r2SCAN+U predicts that MnNiSb₂O₆ in C2/c has a ΔHf of -1.45 eV per atom.